With r²SCAN, we obtain for V2CrGa [Ama2] a d(log moment)/d(log volume) of 2.07 and a bulk modulus of 116 GPa.
Calculations on La8Sn2Si [C2/m] with r²SCAN yield a d(log moment)/d(log volume) of 20.6 and a bulk modulus of 34.3 GPa.
With r²SCAN, we obtain for PtNi3 [Imm2] a d(log moment)/d(log volume) of 0.85 and a bulk modulus of 207 GPa.
With r²SCAN, we obtain for GaV8 [I4/mmm] a d(log moment)/d(log volume) of 10.0 and a bulk modulus of 150 GPa.
With r²SCAN, we obtain for Mn2CoNi9 [P4/mmm] a d(log moment)/d(log volume) of 0.53 and a bulk modulus of 188 GPa.
With r²SCAN, we obtain for Ga4Ni9Mn3 [P4/mmm] a d(log moment)/d(log volume) of 0.52 and a bulk modulus of 175 GPa.
Calculations on CrIrTe4 [C2/m] with r2SCAN+rVV10 yield a d(log moment)/d(log volume) of 0.22 and a bulk modulus of 44.3 GPa.
Calculations on GeIrO4 [Cmmm] with r²SCAN yield a d(log moment)/d(log volume) of 2.09 and a bulk modulus of 263 GPa.
With r²SCAN, we obtain for EuPd2Si2 [I4/mmm] a d(log moment)/d(log volume) of 0.08 and a bulk modulus of 114 GPa.
Calculations on Ti3Ge [I4/mmm] with r²SCAN yield a d(log moment)/d(log volume) of 7.10 and a bulk modulus of 120 GPa.
With r2SCAN+U, we obtain for RhMnTeO6 [P-31c] a d(log moment)/d(log volume) of 1.01 and a bulk modulus of 107 GPa.
With r²SCAN, we obtain for Fe2CaB6 [Immm] a d(log moment)/d(log volume) of 2.28 and a bulk modulus of 201 GPa.
With r²SCAN, we obtain for WZr6Te2 [P-62m] a d(log moment)/d(log volume) of 0.06 and a bulk modulus of 116 GPa.
With r²SCAN, we obtain for Sr5Al [P4/mmm] a d(log moment)/d(log volume) of -0.35 and a bulk modulus of 15.4 GPa.
Calculations on Pt5Pd6Mn [Cmmm] with r²SCAN yield a d(log moment)/d(log volume) of 0.81 and a bulk modulus of 211 GPa.
Calculations on cubic double perovskite IrYSr2O6 with r²SCAN yield a d(log moment)/d(log volume) of 0.06 and a bulk modulus of 156 GPa.